{"formula": "gas-phase reaction AlF3(NH3) → AlF3 + NH3", "xc": "a collision-limit estimate on ωB97M-V//PBE0-D3(BJ)", "remark": "not checked against measurements", "upper bound on log10(k∞/s⁻¹) at 200 °C": -1.0, "upper bound on log10(k∞/s⁻¹) at 300 °C": 2.1, "upper bound on log10(k∞/s⁻¹) at 400 °C": 4.3}
{"formula": "a-SiO2 between platinum (111) contacts", "case": "O atom (bonded to 2 Si at 1.62 to 1.64 Å with an angle of 132°; 3.7 Å into the amorphous SiO2 from the electrode's outer plane) in a stack", "xc": "LAK ΔSCF on r2SCAN geometries", "remark": "atoms' shifts narrowly missed their lab check; one small model of the interface; the stack has a lower, rebuilt form; the oxide's binding energies are probably too high", "O 1s binding energy relative to the Fermi level, calibrated to one measured line [eV]": 531.81}
{"formula": "Cl⁻ production by DEA to gas-phase Si(CF3)Cl2 with Si(CF3)Cl as the neutral fragment", "xc": "ωB97M-V//ωB97X-D3(BJ)", "remark": "not checked against measurements", "thermochemical threshold at 0 K [eV]": -0.47}
{"formula": "cubic Ir3Hf", "sg": "Pm-3m", "case": "r2SCAN structure", "xc": "r2SCAN + Boltzmann transport with a constant mean free path", "remark": "this method missed its lab check", "apparent carrier density 1/(e·abs(⟨RH⟩)) at 295 K [×10²² cm⁻³]": 3.51, "Hall mobility at 295 K divided by the mean free path in nm [cm²/(V s)]": 2.11}